Relaxed structures from a DFT study of Sr in place of Hf paired with a vacancy of O at the 180° domain wall on (100) in polar orthorhombic (Pca21) Hf0.5Zr0.5O2

They can include metastable forms and reference structures, such as a clean host or a free molecule. Learned potentials proposed many of the starting structures, and made any amorphous part.

The defect with the wall at one place (Hf31O127SrZr32), relaxed in r2SCAN+rVV10:
191
Lattice="5.0629 5.039 0 -5.0629 5.039 0 -0.0854 -0.0874 41.9046" pbc="T T T"
Hf -4.962 4.938 0.166
Hf 0.101 4.939 0.166
O -2.837 5.785 0.58
O 2.226 5.785 0.58
O -1.233 3.433 1.25
O -1.233 8.472 1.25
O 1.283 3.597 1.359
O 1.283 8.636 1.359
O -0.482 0.804 1.917
O -0.482 5.843 1.917
Zr -2.423 4.908 2.445
Zr 2.64 4.908 2.445
Hf 0.067 2.571 2.774
Hf 0.067 7.61 2.774
O -3.106 6.658 3.217
O 1.957 6.658 3.217
O -1.17 3.945 3.845
O 3.893 3.945 3.845
O -3.722 3.931 3.98
O 1.341 3.931 3.98
O -0.595 1.568 4.503
O -0.595 6.607 4.503
Zr -2.453 2.559 5.052
Zr -2.453 7.598 5.052
Hf 0.08 4.899 5.388
Hf 0.08 9.938 5.388
O -3.14 5.872 5.863
O 1.923 5.872 5.862
O -1.177 3.526 6.443
O -1.177 8.566 6.442
O 1.339 3.532 6.603
O 1.339 8.571 6.602
O -0.603 0.86 7.118
O -0.603 5.898 7.118
Zr -2.453 4.904 7.672
Zr 2.61 4.904 7.672
Hf 0.076 2.561 8.004
Hf 0.076 7.6 8.004
O -3.149 6.625 8.489
O 1.914 6.625 8.489
O -1.179 3.929 9.057
O 3.884 3.929 9.055
O -3.725 3.928 9.221
O 1.337 3.928 9.222
O -0.609 1.557 9.734
O -0.609 6.596 9.734
Zr -2.457 2.551 10.291
Zr -2.457 7.59 10.291
Hf 0.074 4.896 10.622
Hf 0.074 9.935 10.621
O -3.152 5.87 11.11
O 1.91 5.871 11.11
O -1.181 3.526 11.674
O -1.18 8.565 11.67
O 1.335 3.527 11.842
O 1.335 8.565 11.84
O -0.613 0.859 12.352
O -0.613 5.896 12.353
Zr -2.459 4.9 12.911
Zr 2.605 4.9 12.91
Hf 0.072 2.556 13.241
Hf 0.073 7.593 13.24
O -3.156 6.619 13.727
O 1.908 6.619 13.73
O -1.183 3.923 14.296
O 3.881 3.921 14.284
O -3.729 3.924 14.456
O 1.333 3.923 14.463
O -0.615 1.551 14.97
O -0.613 6.587 14.972
Zr -2.461 2.547 15.529
Zr -2.46 7.585 15.528
Hf 0.07 4.889 15.864
Hf 0.071 9.932 15.856
O -3.153 5.862 16.346
O 1.905 5.866 16.35
O -1.184 3.521 16.925
O -1.182 8.566 16.889
O 1.33 3.52 17.087
O 1.332 8.55 17.066
O -0.61 0.866 17.59
O -0.618 5.888 17.599
Zr -2.466 4.897 18.142
Zr 2.609 4.892 18.143
Hf 0.07 2.556 18.495
Hf 0.075 7.581 18.473
O -3.161 6.617 18.966
O 1.904 6.6 18.987
O 3.896 3.911 19.471
O -3.731 3.944 19.645
O -1.188 3.933 19.572
O 1.347 3.928 19.716
O -0.636 1.554 20.228
O -0.575 6.602 20.259
Zr -2.495 2.547 20.762
Zr -2.438 7.615 20.759
Hf 0.055 4.844 21.142
Hf -4.947 4.916 21.064
O -3.169 5.961 21.613
O 1.841 5.924 21.729
O -1.247 8.727 22.037
O -1.189 3.332 22.235
O -3.65 3.627 22.171
O 1.329 3.522 22.376
O -0.735 5.632 22.819
O -0.411 0.759 22.992
Zr -2.508 4.901 23.363
Zr 2.702 4.883 23.401
Sr 0.143 7.503 23.642
Hf 0.059 2.576 23.733
O 2.362 6.642 24.33
O -2.965 6.706 24.292
O 3.829 3.92 25.019
O 1.291 4.029 24.966
O -1.167 4.087 24.952
O -3.662 3.979 25.07
O -0.367 1.725 25.663
Zr -2.412 2.601 26.052
Zr 2.441 2.684 26.055
Hf -4.968 4.902 26.366
Hf 0.068 4.747 26.518
O -3.037 5.891 26.885
O 1.84 5.896 26.893
O -1.253 8.579 27.498
O -1.225 3.537 27.585
O 1.251 3.516 27.607
O 1.288 8.595 27.608
O -0.568 5.971 28.056
O -0.504 0.795 28.249
Zr -2.535 4.96 28.682
Zr 2.586 4.964 28.692
Hf 0.054 7.693 28.998
Hf 0.031 2.564 29.08
O -2.933 6.798 29.426
O 2.256 6.807 29.408
O 1.188 4.166 30.141
O 3.73 3.838 30.159
O -1.328 3.882 30.165
O -3.883 4.161 30.17
O 0.16 6.745 30.817
O 0.105 1.737 30.921
Zr -2.697 2.601 31.311
Zr 2.348 2.602 31.316
Hf -0.158 4.934 31.626
Hf 4.892 4.912 31.649
O -2.136 5.844 32.037
O 2.909 5.822 32.038
O 1.107 3.514 32.717
O 1.106 8.542 32.716
O -1.41 3.567 32.831
O -1.409 8.601 32.833
O 0.468 0.831 33.398
O 0.464 5.883 33.386
Zr -2.697 4.916 33.91
Zr 2.36 4.919 33.913
Hf -0.16 2.579 34.244
Hf -0.158 7.618 34.25
O -2.024 6.657 34.7
O 3.039 6.66 34.697
O -3.959 3.948 35.31
O 1.1 3.948 35.308
O -1.413 3.948 35.447
O 3.648 3.949 35.448
O 0.507 1.587 35.992
O 0.511 6.622 35.991
Zr -2.684 2.571 36.524
Zr 2.376 2.57 36.524
Hf -0.148 4.907 36.864
Hf 4.915 4.908 36.863
O -2.006 5.871 37.331
O 3.057 5.871 37.331
O 1.113 3.544 37.92
O 1.113 8.583 37.92
O -1.408 3.523 38.042
O -1.408 8.562 38.042
O 0.487 0.839 38.635
O 0.487 5.878 38.635
Zr -2.653 4.906 39.136
Zr 2.41 4.906 39.135
Hf -0.171 2.575 39.469
Hf -0.171 7.614 39.469
O -2.131 6.713 39.915
O 2.933 6.712 39.915
O -3.866 3.852 40.54
O 1.197 3.852 40.54
O -1.323 4.069 40.635
O 3.74 4.069 40.635
O 0.161 1.662 41.276
O 0.16 6.701 41.275
Zr -2.652 2.523 41.747
Zr 2.411 2.523 41.747
